[SG4] SrCaNCl [#164]: formation enthalpy = -1.4 eV/atom
[HSE06] Ru2GaP [#123]: calculated band gap = 0.0 eV